Calculated properties

crystal	space group	theory	cell volume per atom [A^3/atom]
CdB2O4	I4/m	r2SCAN meta-GGA	10.2